Computed values

α-cristobalite SiO<sub>2</sub>(101) surface with 4.9 single silanol groups/nm², reaction O-H* + SiH3(NSi2H6) → O-SiH2(NSi2H6)* + H2 (first ligand exchange), simulation cell of area 1.63 nm²; transition-state theory on rev-vdW-DF2//r2SCAN+rVV10 (remark: r2SCAN+rVV10 missed its lab check on barriers); log10 of the rate constant of crossing the barrier in s⁻¹ (from the adsorbed state, 300 °C) -1.1; log10 of the rate constant of crossing the barrier in s⁻¹ (from the adsorbed state, 400 °C) 0.7